Simulation summary

At the PBEsol level, trigonal LaMnBiO6 (space group P312) (remark: not the ground state) shows a shear modulus (Hill average) of 50.07 GPa, a Young's modulus (Hill average) of 133.7 GPa, an elastic constant C11 of 233.3 GPa, an elastic constant C12 of 127.6 GPa, an elastic constant C13 of 94.77 GPa and an elastic constant C33 of 158.4 GPa.